DFT results

According to SG4, anatase-type SnO₂ has a shear modulus (Hill average) of 50.08 GPa, a Young's modulus (Hill average) of 135.3 GPa, an energy relative to the Pbca structure of 14.66 meV/atom, a Poisson's ratio (Hill average) of 0.350 and a longitudinal speed of sound in a polycrystal of 5.995 km/s. Experimentally, SnO2 (P42/mnm) has a Young's modulus of 263 GPa (298 K) and a Poisson's ratio of 0.291 (polycrystal, 293 K). Experimentally, SnO2 (rutile, P42/mnm) has a shear modulus of 101.67 GPa (298 K, Hill average from single-crystal constants, ultrasonic pulse) and a longitudinal speed of sound of 7.14 km/s (polycrystal).

According to r2SCAN meta-GGA, BaPbGe2O6 (Fm-3m) (on the lattice of SrPbGe2O6) has a shear modulus (Hill average) of 139.8 GPa, a Young's modulus (Hill average) of 346.9 GPa, an elastic constant C11 of 354.1 GPa, an elastic constant C12 of 157.1 GPa and an elastic constant C44 of 176.8 GPa.

According to PET-MAD-S 1.6 (machine-learned potential), ZnBa₂SO₆ (No. 166) has a shear modulus (Hill average) of 68.69 GPa, a Young's modulus (Hill average) of 174.0 GPa, an elastic constant C11 of 228.8 GPa, an elastic constant C12 of 80.19 GPa, an elastic constant C13 of 63.73 GPa and an elastic constant C33 of 244.3 GPa.

According to SevenNet-l3i5 (machine-learned potential), Rh₂ZnSe₄ (No. 12) has a shear modulus (Hill average) of 15.65 GPa, a Young's modulus (Hill average) of 43.46 GPa, a Poisson's ratio (Hill average) of 0.389, a longitudinal speed of sound in a polycrystal of 3.512 km/s, a transverse speed of sound in a polycrystal of 1.498 km/s and an elastic Debye temperature of 185.8 K.

At the MACE-MPA-0 (machine-learned potential) level, Cd₄MgS₄Te (No. 119) shows a shear modulus (Hill average) of 14.71 GPa, a Young's modulus (Hill average) of 40.02 GPa, an elastic constant C11 of 71.50 GPa, an elastic constant C12 of 28.88 GPa, an elastic constant C13 of 42.83 GPa and an elastic constant C33 of 58.21 GPa.

At the DFT (PBEsol) level, CsGeSbCl6 (P312) (on the lattice of CsGeSbBr6) (remark: doubtful: it relaxed to a cell whose proportions differ from the given one's by over 8%) shows a shear modulus (Hill average) of 3.19 GPa, a Young's modulus (Hill average) of 8.31 GPa, an elastic constant C11 of 17.35 GPa, an elastic constant C12 of 11.52 GPa, an elastic constant C13 of 3.24 GPa and an elastic constant C33 of 5.98 GPa.

According to CHGNet 0.3.0 (machine-learned potential), ErKS₂ (No. 194) has a shear modulus (Hill average) of 15.02 GPa, a Young's modulus (Hill average) of 40.14 GPa, an elastic constant C11 of 63.73 GPa, an elastic constant C12 of 31.98 GPa, an elastic constant C13 of 30.50 GPa and an elastic constant C33 of 55.08 GPa.

According to DFT (PBEsol), MgBaTe₂ (No. 123) has a shear modulus (Hill average) of 18.34 GPa, a Young's modulus (Hill average) of 47.11 GPa, an elastic constant C11 of 60.92 GPa, an elastic constant C12 of 34.80 GPa, an elastic constant C13 of 13.20 GPa and an elastic constant C33 of 82.90 GPa.

At the PET-OMat-S (machine-learned potential) level, HgZn3SeTe3 (Amm2) shows a shear modulus (Hill average) of 18.51 GPa, a Young's modulus (Hill average) of 48.31 GPa, a Poisson's ratio (Hill average) of 0.305, a longitudinal speed of sound in a polycrystal of 3.323 km/s, a transverse speed of sound in a polycrystal of 1.760 km/s and an elastic Debye temperature of 188.9 K.

According to rVV10, C₁₀Cl₄N₄S₄ (No. 14) has a shear modulus (Hill average) of 5.58 GPa, a Young's modulus (Hill average) of 14.79 GPa and a Poisson's ratio (Hill average) of 0.327.

At the DFT (PBEsol) level, ScInO₃ (No. 194) shows a shear modulus (Hill average) of 60.84 GPa, a Young's modulus (Hill average) of 162.6 GPa, an elastic constant C11 of 265.1 GPa, an elastic constant C12 of 171.8 GPa and an elastic constant C13 of 93.96 GPa.

At the SevenNet-l3i5 (machine-learned potential) level, Co3Ni5Ge4 (P3m1) shows a shear modulus (Hill average) of 30.72 GPa, a Young's modulus (Hill average) of 87.19 GPa, an elastic constant C11 of 248.5 GPa, an elastic constant C12 of 206.0 GPa, an elastic constant C13 of 115.1 GPa and an elastic constant C33 of 262.0 GPa.

According to PET-MAD-S 1.6 (machine-learned potential), Cu₄Si₂TeSe₅ (No. 8) has a shear modulus (Hill average) of 28.22 GPa, a Young's modulus (Hill average) of 74.05 GPa, a Poisson's ratio (Hill average) of 0.312, a longitudinal speed of sound in a polycrystal of 4.400 km/s, a transverse speed of sound in a polycrystal of 2.299 km/s and an elastic Debye temperature of 275.0 K.

According to PET-OMat-S (machine-learned potential), NiPd₅Co₆ (No. 71) (remark: doubtful: it relaxed to a cell whose proportions differ from the given one's by over 8%) has a shear modulus (Hill average) of 76.64 GPa, a Young's modulus (Hill average) of 197.9 GPa, a Poisson's ratio (Hill average) of 0.291, a longitudinal speed of sound in a polycrystal of 5.068 km/s, a transverse speed of sound in a polycrystal of 2.751 km/s and an elastic Debye temperature of 389.6 K.

At the DFT (PBEsol) level, Ga₄InLiSe₈ (No. 111) shows a shear modulus (Hill average) of 17.17 GPa, a Young's modulus (Hill average) of 44.01 GPa, an elastic constant C11 of 58.64 GPa, an elastic constant C12 of 42.54 GPa and an elastic constant C13 of 20.36 GPa.

At the PET-OMAD-S (machine-learned potential) level, Zn₂Sn₂SeTe₃ (No. 139) shows a shear modulus (Hill average) of 23.86 GPa, a Young's modulus (Hill average) of 62.42 GPa, an elastic constant C11 of 108.6 GPa, an elastic constant C12 of 31.63 GPa, an elastic constant C13 of 28.23 GPa and an elastic constant C33 of 95.97 GPa.

According to PET-OMat-S (machine-learned potential), Co₂LaMgSb₂ (No. 164) has a shear modulus (Hill average) of 46.68 GPa, a Young's modulus (Hill average) of 117.4 GPa, an elastic constant C11 of 159.8 GPa, an elastic constant C12 of 48.94 GPa, an elastic constant C13 of 51.01 GPa and an elastic constant C33 of 112.5 GPa.

According to EAM (force field), Ti6CoPd (I4/mmm) has a shear modulus (Hill average) of 29.33 GPa, a Young's modulus (Hill average) of 81.69 GPa, an elastic constant C11 of 201.0 GPa, an elastic constant C12 of 53.11 GPa, an elastic constant C13 of 125.1 GPa and an elastic constant C33 of 133.4 GPa.

According to EAM (force field), MoCo (Pm-3m) (remark: not the ground state) has a shear modulus (Hill average) of 76.90 GPa, a Young's modulus (Hill average) of 202.8 GPa, an elastic constant C11 of 255.3 GPa, an elastic constant C12 of 151.2 GPa, an elastic constant C44 of 99.90 GPa and a Poisson's ratio (Hill average) of 0.318.

According to SevenNet-0 (machine-learned potential), CuAgRb₂Te₂ (No. 187) (in the K₂AgCuTe₂ lattice) has a shear modulus (Hill average) of 14.47 GPa, a Young's modulus (Hill average) of 37.73 GPa, an elastic constant C11 of 77.13 GPa, an elastic constant C12 of 45.69 GPa, an elastic constant C13 of 13.42 GPa and an elastic constant C33 of 32.86 GPa.

According to r2SCAN meta-GGA, SnTe₂ (No. 205) has a shear modulus (Hill average) of 4.07 GPa, a Young's modulus (Hill average) of 11.71 GPa, an elastic constant C11 of 38.72 GPa, an elastic constant C12 of 28.91 GPa, an elastic constant C44 of 3.59 GPa and a Poisson's ratio (Hill average) of 0.439.

According to DFT-LDA, BiPb₂I (No. 166) has a shear modulus (Hill average) of 19.90 GPa, a Young's modulus (Hill average) of 51.15 GPa, an elastic constant C11 of 68.46 GPa, an elastic constant C12 of 23.91 GPa, an elastic constant C13 of 31.18 GPa and an elastic constant C33 of 49.36 GPa.

According to DFT (PBEsol), Hg₂Cd₃STe₄ (No. 160) has a shear modulus (Hill average) of 13.92 GPa, a Young's modulus (Hill average) of 37.74 GPa, an elastic constant C11 of 66.23 GPa, an elastic constant C12 of 34.31 GPa, an elastic constant C13 of 30.05 GPa and an elastic constant C33 of 71.50 GPa.

At the MACE-MPA-0 (machine-learned potential) level, BaTa7O9 (P4/mmm) shows a shear modulus (Hill average) of 85.58 GPa, a Young's modulus (Hill average) of 224.4 GPa, an elastic constant C11 of 354.3 GPa, an elastic constant C12 of 142.0 GPa, an elastic constant C13 of 141.2 GPa and an elastic constant C33 of 249.4 GPa.

According to SevenNet-0 (machine-learned potential), Ag₄Pd₄La₃ (No. 71) has a shear modulus (Hill average) of 14.79 GPa, a Young's modulus (Hill average) of 41.86 GPa, a Poisson's ratio (Hill average) of 0.415, a longitudinal speed of sound in a polycrystal of 3.429 km/s, a transverse speed of sound in a polycrystal of 1.308 km/s and an elastic Debye temperature of 157.1 K.

According to PET-OMat-S (machine-learned potential), CuHg2AlSe4 (I-42m) has a shear modulus (Hill average) of 19.27 GPa, a Young's modulus (Hill average) of 51.29 GPa, an elastic constant C11 of 65.30 GPa, an elastic constant C12 of 41.09 GPa, an elastic constant C13 of 43.74 GPa and an elastic constant C33 of 68.47 GPa.

At the MACE-MPA-0 (machine-learned potential) level, GeTe₃ (No. 123) shows a shear modulus (Hill average) of 18.74 GPa, a Young's modulus (Hill average) of 49.30 GPa, an elastic constant C11 of 70.97 GPa, an elastic constant C12 of 55.83 GPa, an elastic constant C13 of 8.17 GPa and an elastic constant C33 of 114.4 GPa.

According to DFT-LDA, In₂MgS₄ (No. 166) has a shear modulus (Hill average) of 18.46 GPa, a Young's modulus (Hill average) of 48.55 GPa, an elastic constant C11 of 85.09 GPa, an elastic constant C12 of 39.63 GPa and an elastic constant C13 of 22.34 GPa.

At the SevenNet-0 (machine-learned potential) level, La₂PbSe₃ (No. 164) shows a shear modulus (Hill average) of 10.82 GPa, a Young's modulus (Hill average) of 30.26 GPa, an elastic constant C11 of 63.28 GPa, an elastic constant C12 of 39.25 GPa, an elastic constant C13 of 45.81 GPa and an elastic constant C33 of 59.96 GPa.

At the PET-MAD-S 1.6 (machine-learned potential) level, Sn₂Al₃RhLa₃ (No. 189) shows a shear modulus (Hill average) of 37.01 GPa, a Young's modulus (Hill average) of 92.79 GPa, an elastic constant C11 of 93.84 GPa, an elastic constant C12 of 39.92 GPa, an elastic constant C13 of 45.19 GPa and an elastic constant C33 of 121.6 GPa.

At the DFT (PBEsol) level, Cd2HgS3 (P3m1) shows a shear modulus (Hill average) of 17.04 GPa, a Young's modulus (Hill average) of 46.79 GPa, an elastic constant C11 of 90.51 GPa, an elastic constant C12 of 50.08 GPa and an elastic constant C13 of 44.16 GPa.

According to SevenNet-l3i5 (machine-learned potential), CrBaLi₂O₄ (No. 121) (in the Li₂SrCrO₄ lattice) has a shear modulus (Hill average) of 32.77 GPa, a Young's modulus (Hill average) of 89.31 GPa, an elastic constant C11 of 160.4 GPa, an elastic constant C12 of 75.89 GPa, an elastic constant C13 of 86.44 GPa and an elastic constant C33 of 158.7 GPa.